We ran PET-OMat-S (machine-learned potential) on the (101) face of Zr2Ir [#140] (4.3 Å slab) and found that its specific surface energy is 1.62 J m⁻².
When the (10-10) face of Ba2MgAu6Al [#166] (7.9 Å slab) is calculated with GGA-PBEsol, the specific surface energy is 0.77 J m⁻².
When the (100) face of YPd2Si2 [#139] (8.2 Å slab) is calculated with MS-PBEl (remark: doubtful: it includes the strain energy of another functional's geometry), the specific surface energy is 1.61 J m⁻².
When the (100) face of SrMnRhGe2 [#119] (4.1 Å slab) is calculated with r²SCAN (remark: doubtful: it includes the strain energy of another functional's geometry), the specific surface energy is 1.15 J m⁻².
When the (100) face of CaCu2O3 [#59] (4.1 Å slab) is calculated with GGA-PBEsol, the specific surface energy is 0.82 J m⁻².
When the (100) face of Ba2SrB2O6 [#12] (8.5 Å slab) is calculated with r²SCAN, the specific surface energy is 0.87 J m⁻².
We ran r²SCAN on the (100) surface of Fe2Pd8Al [C2/m] (6.6 Å film) and found that its specific surface energy is 1.86 J m⁻².
When the (100) face of Sc2Cu2In [#127] (14.3 Å slab) is calculated with GGA-PBEsol, the specific surface energy is 1.64 J m⁻².
We ran HSE on the (001) face of CoPd2 [#12] (5.9 Å slab) (remark: doubtful: it includes the strain energy of another functional's geometry) and found that its specific surface energy is 1.03 J m⁻².
We ran GGA-PBEsol on the (110) face of Ag7Al3 [#25] (7.1 Å slab) and found that its specific surface energy is 0.90 J m⁻².
When the (100) face of Ti2TaRu3 [#65] (8.7 Å slab) is calculated with GGA-PBEsol, the specific surface energy is 2.61 J m⁻².
We ran r²SCAN on the (100) face of LaPdZnGa2 [#119] (6.5 Å slab) and found that its specific surface energy is 1.23 J m⁻².
When the (100) face of Sr5N2S2 [#12] (11.3 Å slab) is calculated with HISS (remark: doubtful: it includes the strain energy of another functional's geometry), the specific surface energy is 0.44 J m⁻².
When the (101) face of HfCuGeSi [#129] (10.3 Å slab) is calculated with SevenNet-0 (machine-learned potential), the specific surface energy is 1.26 J m⁻².
We ran r2SCAN+SOC on the (100) surface of BeHgZnS3 [Imm2] (7.4 Å film) and found that its specific surface energy is 0.40 J m⁻².
We ran r²SCAN on the (100) surface of Zr3W3N4 [C2] (7.8 Å film) and found that its specific surface energy is 2.05 J m⁻².
We ran PET-OMat-S (machine-learned potential) on the (110) face of MnFeAs [#216] (9.6 Å slab) and found that its specific surface energy is 1.50 J m⁻².
When the (001) face of RuNiGeSi [#4] (9.3 Å slab) is calculated with r²SCAN, the specific surface energy is 1.85 J m⁻².
We ran DFT-LDA on the (100) face of Zr4N3 [#139] (6.8 Å slab) (remark: doubtful: it includes the strain energy of another functional's geometry) and found that its specific surface energy is 1.97 J m⁻².
When the (100) face of Hf2ZrNbN4 [#119] (4.5 Å slab) is calculated with HSE (remark: doubtful: it includes the strain energy of another functional's geometry), the specific surface energy is 1.43 J m⁻².
We ran GGA-PBEsol on the (010) face of SrZnSn2 [#11] (11.3 Å slab) (remark: doubtful: the reference from which the result counts may be unsound) and found that its specific surface energy is 0.62 J m⁻².
We ran HSE on the (10-10) face of MgLa3Al2 [#164] (9.3 Å slab) (remark: doubtful: it includes the strain energy of another functional's geometry) and found that its specific surface energy is 0.99 J m⁻².
We ran r²SCAN on the (100) face of TlIn4I5 [#71] (7.2 Å slab) and found that its specific surface energy is 0.17 J m⁻².
We ran GGA-PBEsol on the (101) surface of Sc3Ir2Ni [P4/mmm] (12.0 Å film) and found that its specific surface energy is 2.25 J m⁻².